DFT results

Q: What does r²SCAN+rVV10 give for the reaction O-H* + AlCl3 → O-AlCl2* + HCl (first ligand exchange) on hydroxylated α-Al2O3(0001), with 15.3 bridging OH per nm² (1.37 nm² cell)?
A: The r(Al-O), bond formed, in the product geometry is 1.78 Å.